First-principles data

Within r²SCAN, La2O2Te (space group I4/mmm) is found to have a static relative permittivity of 21.4. InGeTe3 (space group R-3) was studied in GGA-PBEsol, where its static relative permittivity equals 23.2. Within r²SCAN+rVV10, with HSE06's ε∞, MnS4Zn3 (space group I-42m) is found to have a static relative permittivity of 8.0. Within r²SCANh, Al2N2O3SiSr (space group P212121) is found to have a static relative permittivity of 10.4. Within r²SCANh, Ba3O6Se (space group R-3) is found to have a static relative permittivity of 17.9. MgO4Te (space group P21/c) was studied in HSE, where its static relative permittivity equals 11.1. Within HSE, In2TiO5 (space group Pnma) is found to have a static relative permittivity of 22.5. wurtzite GaN (space group P63mc) was studied in r²SCAN+rVV10, where its static relative permittivity equals 9.8. Measurements on it find a static permittivity of 8.9 (wurtzite). Within r²SCAN, NbO5V (space group Cc) is found to have a static relative permittivity of 24.2. Within r²SCAN, delafossite CuN2Ta (space group R-3m) is found to have a static relative permittivity of 140.4. Within r²SCANh, Al2Ca3Ge3O12 (space group Ia-3d) is found to have a static relative permittivity of 8.9. Within r²SCAN, wolframite-type MgO4W is found to have a static relative permittivity of 13.3. Experimentally, it has a static permittivity of 18 (298 K, eps11 component, 5-500 kHz). BiO4Sc (space group P2/c) was studied in r²SCAN, where its static relative permittivity equals 17.7. Within HSEsol, ordered ZnSe0.25S0.75 (space group Pmn21) is found to have a static relative permittivity of 8.3. Within r²SCANh, orthorhombic LaO3Y (space group Pnma) is found to have a static relative permittivity of 37.1. Measurements on LaO3Y (Pnma) find a static permittivity of 29 (film, La2O3 and Y2O3 combined 1:1). GaLaTe2 (space group R-3m) was studied in HSEsol, where its static relative permittivity equals 22.8.